DFT results

Al5SbAs4 [Imm2]
functional: r2SCAN+rVV10
hole mass in the heaviest direction: 20.64 mₑ
holes' distance to the next band at their edge: 0.84 eV
electrons' least distance to the next band, among the states near their edge: 0.49 eV
holes' least distance to the next band, among the states near their edge: 0.38 eV
distance from the electrons' edge to the other spin's: 0.00 eV
distance from the holes' edge to the other spin's: 0.00 eV

NaTl6 [#187]
functional: DFT (r2SCAN)
formation energy: 0.01 eV/atom

BiNbS2 [#194]
functional: DFT (r2SCAN)
theoretical band gap: 0.00 eV

Sr3P14 [#14]
functional: hybrid DFT (HSE06)
theoretical least direct gap: 2.49 eV

Os2VGa [#225]
functional: DFT-PBEsol
resistivity at 300 K of a square wire 8 nm wide: 51.0 μΩ cm

KNb3Sn2Bi2 [#69]
functional: DFT (r2SCAN)
magnetic moment: 0.00 μB/atom

BaSr2Br5Cl [#38]
functional: DFT (r2SCAN)
formation energy: -2.52 eV/atom

PbSb2Se2S2 [#166]
functional: r2SCAN+rVV10
density: 6.10 g/cm³
energy above competing phases: 33 meV/atom
cohesive energy: 3.27 eV/atom